Simulation summary

We ran GGA-PBEsol on Ti4CN3 [Pm-3m] (at 10 GPa) (remark: without LO-TO splitting) and found that its highest phonon wavenumber at q = 0 (without LO–TO splitting) is 654 cm-1.
We ran PET-OMat-S+D3(BJ) (machine-learned potential) on hexagonal ordered W0.5Mo0.5Se2 [P-6m2, No. 187] (+4.5% biaxial strain in the (0001) plane) and found that its average volume per atom is 21.3 Å³ per atom.
When tetragonal MnCuRbN2 [P-4m2, No. 115] is calculated with GGA-PBE, the density ρ is 4.605 g/cm3, the average nearest-neighbor distance is 2.191 Å, the lattice parameter a is 3.616 Å, the cell parameter along the c axis is 6.396 Å and the ⟨d_NN⟩ (Mn site, 4-fold coordination) is 1.999 Å.
We ran r²SCAN+rVV10 on rhombohedral ordered SnS0.5Se0.5 [R-3m, No. 166] (remark: without LO-TO splitting) and found that its highest phonon wavenumber at q = 0 (without LO–TO splitting) is 183 cm-1.